| Crystal | Symmetry | System | Functional | Remark | Result |
|---|---|---|---|---|---|
| CoPSe | Pbca | - | DFT (r2SCAN) | - | compression modulus 138 GPa |
| BCo$_{6}$Ge$_{2}$ | P-62m, #189 | Si$_{\mathrm{Ge}}$ center, site fraction 1/6 | hybrid DFT (HSE06) | doubtful: it includes the strain energy of another functional's geometry | substitutional energy -1.0 eV |